DFT results

[PBEsol on HSE06 geometries] beta-silicon nitride, Tiᵢ center, charge 0, spin 1, about Ci symmetry, nucleus: Si with 4 N at 1.73 to 1.74 Å, 3.47 Å from the atom with the most spin, mean of 2 alike, the higher in isotropic coupling's size of 2 such (remark: this charge is never the stable one): spin density integrated over the atom's Voronoi cell = 0.011 electrons
[PBEsol on HSE06 geometries] monoclinic HfZrO₄ (HZO) in Pc, C(O) center, polar orthorhombic phase, Hf and Zr in alternate (001) planes, charge +3, spin 1/2, on the O site with 2 Hf and 2 Zr at a mean 2.19 Å, about C1 symmetry, nucleus: Hf with 6 O at 2.03 to 2.29 Å and 1 C at 2.26 Å, 2.26 Å from the atom with the most spin: spin density integrated over the atom's Voronoi cell = 0.075 electrons